Computed values

Boltzmann equation in the hybrid HSE06, with Ir's mass set to 55 predicts that MnIrO4 [I41md] (temperature: 300, mass of: Ir, mass: 55.0) has an average fractional linewidth Γ/ω at T = 300 K from the HSE06 phonon BTE with a fictitious mass for one atomic species of 0.48 %, a coherence fraction κC/κL at 300 K (HSE06 phonon BTE, one element's mass changed) of 0.88 %, a 4ph share of the total scattering rate of heat-carrying phonons at 300 K (HSE06 phonon BTE, mass substitution on one element) of 2.0 % and a κL-weighted median phonon MFP at 300 K (HSE06 BTE, one element's atomic mass modified) of 125.0 nm. r2SCAN+rVV10 predicts that BaGe7P12 [R-3] has a mean atomic volume of 21.5 Å³ per atom. perturbation theory (r2SCAN) predicts that Ba4 In2 Se5 Te2 [No. 127] has a high-frequency dielectric constant ε∞ used in the AMSET calculation of 6.2. r2SCAN meta-GGA gives Hf4ZnC2N [P63/mmc] a mean atomic volume of 14.1 Å³ per atom. HSE06 hybrid DFT gives Zn3InAlO6 [R3m] a calculated minimum direct energy gap of 3.11 eV. r2SCAN meta-GGA gives the (130) surface plane of Ir2 Si1 Zr1 [No. 63] a vacuum work function of 4.32 eV. r2SCAN meta-GGA gives the (100) surface plane of F6 Ga1 K2 Li1 [No. 225] a surface energy per unit area of 0.53 J m-2. r2SCAN+U predicts that the (100) surface plane of As2 Ca1 Ni1 O7 [No. 2] has a surface energy per unit area of 0.37 J m-2. r2SCAN meta-GGA gives Cu3 Sb1 Te4 [No. 121] a mean atomic volume of 27.9 Å³ per atom. AMSET without the carriers' screening of phonons (r2SCAN's bands fitted to HSE06's, with spin-orbit coupling) predicts that Hg2 Mg1 S3 [No. 44] (temperature: 600, bands: hse06, carriers: electrons, doping: 19) has an n-type Seebeck coefficient S (10¹⁹ cm⁻³, 600 K, AMSET) of -173 μV/K, a peak n-type thermoelectric power factor S²σ at 600 K from AMSET of 2.7 μW/(cm K²), an AMSET-calculated best-axis power factor (PF) at 600 K, maximized over electron concentration of 2.9 μW/(cm K²), an n-type power factor anisotropy at 600 K (AMSET, best-axis peak over worst-axis value at the same doping) of 1.1 and a ZT at optimal n-type doping (T = 600 K, assumed κL) of 0.14. r2SCAN meta-GGA gives Ni1 Sc3 Si3 [No. 12] a λ⟨ω²⟩ (r2SCAN, with any SOC correction) of 239 meV² and an Allen–Dynes logarithmic average frequency of 21.2 meV. G0W0 from r2SCAN predicts that CuBS2 [I-42d] has a calculated Eg,dir − Eg (G0W0, no excitonic effects) of 0.00 eV.